{"compound": "Ti3SiC2(0001)/4H-SiC(0001) contact with Pt replacing Ti at the interface", "system": "3.05×10¹⁴ per cm²", "method": "HSE", "remark": "an idealized interface; the same calculation in r2SCAN failed its lab check on Si and Ge", "interfacial segregation energy relative to bulk Ti3SiC2 [eV]": 0.29, "change in n-type Schottky barrier height (doped − undoped) [eV]": -0.49}
{"compound": "Cd0.125Mg0.875Se/InAs on InAs(110)", "method": "HSE06 with spin–orbit coupling", "remark": "this method failed a lab check: barrier for electrons", "band offset CBM(second layer) − CBM(first layer) [eV]": -1.064}
{"compound": "Te in place of Ge or Si at the interface of Si0.75Ge0.25 on Si(110)", "system": "1.19×10¹⁴ per cm²", "method": "HSE", "remark": "the alloy is an ordered stand-in", "site energy w.r.t. the main interface site (substitutional, bulk-like Si) [eV]": 0.06, "relative energy when substituting for Si in the first Si atomic layer (main interface site = 0) [eV]": 0.05, "relative energy E_rel at the germanium site in the 1st atomic plane of Si0.75Ge0.25 (main interface site taken as zero) [eV]": 0.00, "substitutional impurity energy on the germanium site in the bulk region of Si0.75Ge0.25, referenced to the principal interface site [eV]": -0.01}
{"compound": "Y2C(0001) (R-3m) deposited on Cu2O(111) (Pn-3m)", "method": "r2SCAN+rVV10 with HSE06 band edges", "remark": "this method failed a lab check: a barrier's change between two metals on one substrate", "Schottky barrier Φ_n [eV]": 0.51, "Schottky barrier Φ_p [eV]": 1.44}